Within HSE06+D3, a sheet of WMoSSe3 (Pmc21) (3 layers) is found to have an average nearest-neighbor distance of 2.446 Å, a height difference Δz between the highest and lowest atoms of 16.44 Å and an average interlayer spacing of 6.537 Å.
a Mn<sub>2</sub>FeGe(110) slab (F-43m, #216) (t<sub>film</sub> = 4.0 Å) was studied in PBEsol, where its average nearest-neighbor distance equals 2.483 Å, its distance between the top and bottom atomic planes of the slab equals 2.973 Å and its shortest interatomic contact equals 2.450 Å.
a Mg<sub>2</sub>Zn<sub>3</sub>Ga<sub>4</sub>(110) slab (Fmmm, #69) (t<sub>film</sub> = 8.8 Å) was studied in r2SCAN, where its average nearest-neighbor distance equals 2.669 Å and its shortest interatomic contact equals 2.439 Å.
Within PBEsol, a (101)-oriented film of Nb<sub>2</sub>Co (≈10 Å thick, Co → Mn substitution at the outermost Co sites) is found to have an average nearest-neighbor distance of 2.462 Å, a height difference Δz between the highest and lowest atoms of 8.132 Å and a distance from a substituted site to the nearest host atom in the film of 2.302 Å.
Within PBEsol, a (0001)-oriented film of cobalt (≈15 Å thick, Co → Cu substitution at the outermost Co sites) is found to have an average nearest-neighbor distance of 2.314 Å, a height difference Δz between the highest and lowest atoms of 13.56 Å and a distance from a substituted site to the nearest host atom in the film of 2.440 Å.
Within r2SCAN, the (100) surface of CaPd4In2 (P42/mnm) (11.7 Å film) is found to have an average nearest-neighbor distance of 2.676 Å, a distance between the top and bottom atomic planes of the slab of 10.31 Å and a shortest interatomic contact of 2.589 Å.
an anatase hafnium oxide(110) slab (t<sub>film</sub> = 4.2 Å) was studied in r2SCAN, where its average nearest-neighbor distance equals 1.950 Å, its distance between the top and bottom atomic planes of the slab equals 2.905 Å and its shortest interatomic contact equals 1.912 Å.
A (110) film of KNa2Sb (about 8 Å thick, with Li for the outermost Na) was studied in PBEsol, where its average nearest-neighbor distance equals 3.087 Å, its height difference Δz between the highest and lowest atoms equals 5.747 Å and its distance from a substituted site to the nearest host atom in the film equals 3.011 Å.
a MgScCuZn(110) slab (F-43m, #216) (t<sub>film</sub> = 4.5 Å) was studied in r2SCAN, where its average nearest-neighbor distance equals 2.631 Å, its distance between the top and bottom atomic planes of the slab equals 2.523 Å and its shortest interatomic contact equals 2.586 Å.
The (110) surface of marshite (copper(I) iodide) (t<sub>film</sub> = 10.5 Å) was studied in r2SCAN, where its average nearest-neighbor distance equals 2.553 Å, its distance between the top and bottom atomic planes of the slab equals 8.817 Å and its shortest interatomic contact equals 2.524 Å.
a Mg<sub>3</sub>Ir<sub>2</sub>PtIn<sub>3</sub>(10-10) slab (P-62m, #189) (t<sub>film</sub> = 6.6 Å) was studied in r2SCAN, where its average nearest-neighbor distance equals 2.689 Å, its distance between the top and bottom atomic planes of the slab equals 5.361 Å and its shortest interatomic contact equals 2.650 Å.
Within PBEsol, a MnFe<sub>3</sub>Ni<sub>2</sub>(001) slab (C2/m, #12) (t<sub>film</sub> = 5.2 Å) is found to have an average nearest-neighbor distance of 2.451 Å, a distance between the top and bottom atomic planes of the slab of 3.833 Å and a shortest interatomic contact of 2.438 Å.
Within r2SCAN, a Th<sub>2</sub>Pd<sub>2</sub>In(100) slab (P4/mbm, #127) (t<sub>film</sub> = 7.8 Å) is found to have an average nearest-neighbor distance of 2.899 Å, a distance between the top and bottom atomic planes of the slab of 6.191 Å and a shortest interatomic contact of 2.806 Å.
Within r2SCAN, an In<sub>3</sub>Se<sub>2</sub>S<sub>2</sub>(010) slab (C2/m, #12) (t<sub>film</sub> = 9.6 Å) is found to have an average nearest-neighbor distance of 2.602 Å, a distance between the top and bottom atomic planes of the slab of 8.550 Å and a shortest interatomic contact of 2.506 Å.
Within PBEsol, a FeCoNi<sub>3</sub>(001) slab (Cmcm, #63) (t<sub>film</sub> = 13.9 Å) is found to have an average nearest-neighbor distance of 2.415 Å, a distance between the top and bottom atomic planes of the slab of 12.10 Å and a shortest interatomic contact of 2.367 Å.
Within r2SCAN+D3(BJ), a two-dimensional (2D) nanosheet of HfTiSe<sub>3</sub>Te (Pm, #6) (2 monolayers) is found to have an average nearest-neighbor distance of 2.617 Å, a height difference Δz between the highest and lowest atoms of 9.686 Å and an average interlayer spacing of 6.375 Å.